Q: What does r²SCAN+rVV10 give for TaCl5 on the silanol-free α-quartz SiO2(0001) surface terminated by Si–O–Si bridges (adsorbed without dissociation, 0.70/nm²)?
A: The sum of the net atomic Bader charges over the adsorbate is 0.01 e and the adsorbate-induced shift of the vacuum level is -0.09 eV.

Q: What does unimolecular rate theory on r²SCAN-D4//PBE0-D3(BJ) give for gaseous MoOCl4 (10 Pa in a N2 background of 100 Pa) (remark: the same calculation in ωB97M-V missed its lab check on main-group rates)?
A: The common logarithm of the upper bound to the total one-step unimolecular thermal decomposition rate in s⁻¹ at 100 °C is -14.3, the common logarithm of the upper bound to the total one-step unimolecular thermal decomposition rate in s⁻¹ at 200 °C is -8.1, the common logarithm of the upper bound to the total one-step unimolecular thermal decomposition rate in s⁻¹ at 300 °C is -4.3, the common logarithm of the upper bound to the total one-step unimolecular thermal decomposition rate in s⁻¹ at 400 °C is -1.8 and the T at which k_uni,max = 0.01 s⁻¹ (upper bound, all one-step unimolecular decomposition channels) is 390 °C.

Task: estimate the HSE06-D3(BJ)//r²SCAN+rVV10 result for the reaction MoO2Cl2 → MoO2Cl* + Cl* (dissociative adsorption) on bare anatase TiO2(101) (1.16 nm² cell) (remark: not checked against measurements).
Answer: E_ads of the unreacted molecule (negative = bound) -1.72 eV and ΔE_rxn from the separated reactants to the product -1.96 eV

Q: What does ωB97M-V//ωB97X-D3(BJ) give for loss of F⁻ from gaseous MoOF3⁻ to give MoOF2 (remark: not checked against measurements)?
A: The E_diss at 0 K is 3.65 eV.

Q: What does transition-state theory on r²SCAN+rVV10 give for the reaction OH* + H2 → H* + H2O on disordered RuO2 layer on Ru(0001), with 3.8 OH per nm² (a model of ruthenium's native oxide) (1.57 nm² cell, gas at 10 Pa) (remark: this method missed its lab check on barriers; one patch of a glass that a learned potential made)?
A: The log10(net TOF / s⁻¹) at 150 °C, without competing reactions is -1.8, the log10(net TOF / s⁻¹) at 250 °C, without competing reactions is -1.0, the log10(net TOF / s⁻¹) at 350 °C, without competing reactions is -0.5 and the log10(net TOF / s⁻¹) at 450 °C, without competing reactions is -0.1.

Q: What does r²SCAN ΔSCF on r²SCAN+rVV10 geometries give for an Al atom (bonded to 3 F, and to Cu of the surface) of intact adsorbed AlF3 on adsorbate-free Cu (111) facet (at a coverage of 1.14/nm²) (remark: its lab check passed, but had no case like this; its calibration, in a metal, may not carry over)?
A: The Al 2p3/2 core-level binding energy relative to EF (calibrated against one experimental peak) is 73.44 eV.

Task: estimate the rev-vdW-DF2//r²SCAN+rVV10 result for the clean Rh(100) surface after uptake of 3.5 O atoms/nm² (1.15 nm² surface cell) (remark: r2SCAN+rVV10 missed its lab check on level shifts).
Answer: work function 5.66 eV and work-function difference, modified minus unmodified surface 0.28 eV

Task: estimate the DFT-r2SCAN result for an O vacancy with added N near the interface of amorphous HfO2 on amorphous InGaZn4O7 (1.8 Å into the amorphous InGaZn4O7 from interface 1) (remark: one site in one model; shallow levels aren't counted; includes a wider rearrangement of the stack).
Answer: lowest-formation-energy charge state with the Fermi level at the valence band edge of amorphous InGaZn4O7 4 e and equilibrium charge state at EF = EC in a-InGaZn4O7 -1 e

Q: What does scalar-relativistic LDA give for an isolated pair of neutral N and O atoms (lowest electronic state found, relative to the separate atoms) (remark: not checked against measurements)?
A: The interaction energy at a separation of 0.05 Å is 11573.0 eV, the interaction energy at a separation of 0.07 Å is 7403.9 eV, the interaction energy at a separation of 0.1 Å is 4432.5 eV, the interaction energy at a separation of 0.125 Å is 3116.9 eV, the interaction energy at a separation of 0.15 Å is 2284.8 eV and the interaction energy at a separation of 0.2 Å is 1340.5 eV.

Task: estimate the LAK on r²SCAN geometries result for an In atom (bonded to 6 O; 3.24 Å from the defect) at interstitial H (charge -1; as a hydroxyl; nearest metals In at 2.4 Å, Zn at 2.5 Å, Ga at 2.6 Å, Zn at 2.9 Å and In at 3.0 Å) in amorphous InGaZnO4 (remark: such values missed their lab check, which had only other elements; a learned potential made the glass; the structure isn't a minimum in HSE06; it may ionize in a larger cell; metals trap two of the electrons, and in HSE06 such forms are almost never as stable as charge +1; the sign means little, as η is near 1).
Answer: ¹¹⁵In C_Q -192 MHz

Task: estimate the DFT-HSE06 result for nitrogen incorporated in place of oxygen in an amorphous In-Ga-O network (In-to-Ga ratio of 1 to 2) (mean over 3 sites with 3 Ga around the replaced O) (remark: a learned potential made the glass; not checked against measurements, and a related check on crystals missed; a single hole may be bound too weakly).
Answer: effective correlation energy U 0.05 eV

Q: What does DFT-r2SCAN give for an O atom (bonded to 3 Ga; 1.59 Å from the defect) at an O vacancy (charge +2; the missing O was bonded to 3 Ga; nearest metals Ga at 2.0 Å, Ga at 2.1 Å, Ga at 2.5 Å, In at 3.0 Å and Ga at 3.3 Å) in amorphous In-Ga oxide (In:Ga = 1:5) (remark: such values missed their lab check; a learned potential made the glass)?
A: The C_Q (e²qQ/h) of ¹⁷O is 6.32 MHz and the quadrupole asymmetry parameter η is 0.59.

Q: What does DFT-HSE06 give for N in an interstitial position (N(i)) in 3C-silicon carbide (3C polytype, charge 0, spin 1/2, about C2v symmetry, nucleus: Si with 1 N at 1.70 Å and 3 C at 1.85 to 1.90 Å, 2.52 Å from the atom with the most spin, mean of 2 alike)?
A: The local spin population from Voronoi analysis is 0.021 electrons, the PAW-sphere s spin population of the atom is 0.008 electrons, the PAW-sphere p spin population of the atom is 0.009 electrons and the Nd↑ − Nd↓ in the atom's PAW sphere is 0.006 electrons.

Task: estimate the DFT-HSE06 result for the vacancy–Ge complex (V(O)–Ge(Al)) in alpha-aluminum oxide (charge 0, spin 1/2, about C1 symmetry, nucleus: Al with 5 O at 1.85 to 1.97 Å, 2.91 Å from the atom with the most spin).
Answer: local spin population from Voronoi analysis 0.203 electrons, PAW-sphere s spin population of the atom 0.034 electrons, PAW-sphere p spin population of the atom 0.039 electrons and Nd↑ − Nd↓ in the atom's PAW sphere 0.010 electrons

Task: estimate the r²SCAN+rVV10 result for one N2 molecule in hydrogenated amorphous silicon carbonitride (a-SiCN:H, 39 at.% H, Si36N22C28H54 cell) (at one cell's bottleneck, in a ring of 12 Si, 5 C and 7 N atoms, centred 1.42 Å from the nearest atom of the undisturbed glass, closest contact N to H 2.06 Å, at the transition state) (remark: the glass is a bond-switching model).
Answer: harmonic vibrational frequency of the guest's highest mode with the glass atoms frozen 2470 cm-1, 2nd highest harmonic frequency of the guest (host atoms fixed) 290 cm-1, 3rd largest harmonic wavenumber of the guest species with the host immobilized 250 cm-1, harmonic wavenumber ν̃ of the 4th highest guest mode in a rigid glass matrix 210 cm-1 and harmonic wavenumber ν̃ of the 5th highest guest mode in a rigid glass matrix 180 cm-1

Task: estimate the transition-state theory on r²SCAN+rVV10 result for one Ne atom on free-standing pristine monolayer 1T-HfS2 (remark: not checked against measurements; bonds of the sheet break open; may not be converged; rough, by a factor of ten or more; no tunnelling).
Answer: common logarithm of the passage rate in s⁻¹ through one opening from gas at 1 bar and 25 °C -65.5, log10 of the pre-exponential factor in s⁻¹ for permeation per pore from the gas at 1 bar and 25 °C 5.9, common logarithm of the passage rate in s⁻¹ through one opening from gas at 1 bar and 400 °C -25.5 and log10 of the pre-exponential factor in s⁻¹ for permeation per pore from the gas at 1 bar and 400 °C 6.1